Within DFT (r2SCAN), an O atom (bonded to 3 In and 1 Zn; 2.90 Å from the defect) at an O vacancy with one H 3.9 Å away (charge -1; as H on metal; the missing O was bonded to 2 Ga and 1 Zn; the metals nearest to the vacant site are Ga at 1.3 Å, Ga at 2.1 Å, In at 2.1 Å, Ga at 3.3 Å and Ga at 3.4 Å) in amorphous indium gallium zinc oxide with an atomic ratio of In:Ga:Zn = 1:2:1 (remark: not checked against measurements; a learned potential made the glass; metals trap two of the electrons, and in HSE06 such forms are almost never as stable as charge +1; without the cell's charged background, about 0.2 eV higher per unit of positive charge; with the core hole its sign may differ) is found to have an initial-state O 1s binding-energy shift (relative to its element's mean in the defect-free film) of 0.15 eV and an initial-state O 1s binding-energy shift (relative to the same atom without the defect) of -0.13 eV.
Within DFT (r2SCAN), an O atom (bonded to 3 In; 3.44 Å from the defect) at an O vacancy (charge 0; the missing O was bonded to 3 In; nearest metals In at 1.7 Å, In at 2.1 Å, In at 3.4 Å, In at 3.6 Å and In at 3.8 Å) in amorphous In-Zn-O with In:Zn = 2:1 (remark: not checked against measurements; a learned potential made the glass; it may ionize in a larger cell; with the core hole its sign may differ) is found to have an initial-state O 1s binding-energy shift (relative to its element's mean in the defect-free film) of -0.46 eV and an initial-state O 1s binding-energy shift (relative to the same atom without the defect) of -0.16 eV.
An O atom (bonded to 2 Ga and 1 Zn; 3.68 Å from the defect) at interstitial H (charge -1; as a hydroxyl; nearest metals Zn at 2.3 Å, Zn at 2.4 Å, Ga at 2.6 Å, Zn at 2.9 Å and Ga at 2.9 Å) in amorphous Ga-Zn-O with Ga:Zn = 1:1 was studied in DFT (r2SCAN) (remark: not checked against measurements; a learned potential made the glass; metals trap two of the electrons; includes a lasting rearrangement of the glass; without the cell's charged background, about 0.2 eV higher per unit of positive charge; with the core hole its sign may differ), where its initial-state O 1s binding-energy shift (relative to its element's mean in the defect-free film) equals -0.18 eV and its initial-state O 1s binding-energy shift (relative to the same atom without the defect) equals -0.30 eV.
An O atom (bonded to 1 In, 1 Ga and 2 Zn; 3.15 Å from the defect) at interstitial H (charge -1; as H on metal; nearest metals In at 1.9 Å, In at 2.5 Å, In at 2.5 Å, Zn at 2.5 Å and Ga at 2.7 Å) in amorphous indium gallium zinc oxide with an atomic ratio of In:Ga:Zn = 2:1:3 was studied in DFT (r2SCAN) (remark: not checked against measurements; a learned potential made the glass; usually not the lowest form at this charge; without the cell's charged background, about 0.2 eV higher per unit of positive charge; with the core hole its sign may differ), where its initial-state O 1s binding-energy shift (relative to its element's mean in the defect-free film) equals 0.39 eV and its initial-state O 1s binding-energy shift (relative to the same atom without the defect) equals -0.04 eV.
An O atom (bonded to 2 In and 1 Ga; 3.79 Å from the defect) at an O vacancy with one H 2.1 Å away (charge -1; as H on metal; the missing O was bonded to 1 In and 2 Ga; the metals nearest to the vacant site are Ga at 1.4 Å, In at 1.7 Å, Ga at 2.5 Å, Ga at 3.4 Å and Ga at 3.4 Å) in amorphous In-Ga oxide (In:Ga = 1:1) was studied in DFT (r2SCAN) (remark: not checked against measurements; a learned potential made the glass; the structure isn't a minimum in HSE06; metals trap two of the electrons, and in HSE06 such forms are almost never as stable as charge +1; without the cell's charged background, about 0.2 eV higher per unit of positive charge; with the core hole its sign may differ), where its initial-state O 1s binding-energy shift (relative to its element's mean in the defect-free film) equals -0.65 eV and its initial-state O 1s binding-energy shift (relative to the same atom without the defect) equals -0.10 eV.
An O atom (bonded to 1 In, 1 Ga and 2 Zn; 2.73 Å from the defect) at an O vacancy (charge +2; the missing O was bonded to 1 In, 1 Ga and 2 Zn; nearest metals Zn at 2.1 Å, Zn at 2.3 Å, Ga at 2.3 Å, In at 2.6 Å and Ga at 2.9 Å) in amorphous In-Ga-Zn oxide (In:Ga:Zn = 1:1:4) was studied in DFT (r2SCAN) (remark: not checked against measurements; a learned potential made the glass; without the cell's charged background, about 0.2 eV higher per unit of positive charge; with the core hole its sign may differ), where its initial-state O 1s binding-energy shift (relative to its element's mean in the defect-free film) equals 0.69 eV and its initial-state O 1s binding-energy shift (relative to the same atom without the defect) equals 0.26 eV.
Within DFT (r2SCAN), an O atom (bonded to 3 In and 1 Zn; to 2 In and 2 Zn without the defect; 2.19 Å from the defect) at interstitial H (charge -1; as a hydroxyl; nearest metals Zn at 2.4 Å, Zn at 2.4 Å, Zn at 2.6 Å, Zn at 2.8 Å and In at 2.9 Å) in amorphous In-Zn-O with In:Zn = 1:5 (remark: not checked against measurements; a learned potential made the glass; it may ionize in a larger cell; metals trap two of the electrons, and in HSE06 such forms are almost never as stable as charge +1; without the cell's charged background, about 0.2 eV higher per unit of positive charge; with the core hole its sign may differ) is found to have an initial-state O 1s binding-energy shift (relative to its element's mean in the defect-free film) of -0.20 eV and an initial-state O 1s binding-energy shift (relative to the same atom without the defect) of -0.02 eV.
An O atom (bonded to 3 Ga; 3.33 Å from the defect) at an O vacancy (charge +2; the missing O was bonded to 1 In and 2 Ga; nearest metals Ga at 2.0 Å, Ga at 2.1 Å, In at 2.2 Å, Ga at 3.3 Å and Ga at 3.5 Å) in amorphous In-Ga-O with In:Ga = 1:2 was studied in DFT (r2SCAN) (remark: not checked against measurements; a learned potential made the glass; without the cell's charged background, about 0.2 eV higher per unit of positive charge; with the core hole its sign may differ), where its initial-state O 1s binding-energy shift (relative to its element's mean in the defect-free film) equals 0.18 eV and its initial-state O 1s binding-energy shift (relative to the same atom without the defect) equals 0.17 eV.